Crystal, Space group, Case, Theory, Result
LuAlO3 (LuAP), "Pnma, No. 62", "(001) surface plane, 5.1 Å thin film", DFT (r2SCAN), surface energy per unit area 1.66 J m-2
Ca2Pd2In3, C2/m, "(001) surface, 13.6 Å film", hybrid DFT (HSE06), work function 3.85 eV